Calculated properties

When hexagonal intermetallic Ho₃Zr₂Al₄ (P6₃/mcm, #193) is calculated with PBEsol, the volume per atom is 21.8 Å^3/atom. When (VO)2P2O7 (Pbcn) is calculated with r²SCAN+U, the shear modulus G is 66 GPa and the tensile modulus is 151 GPa.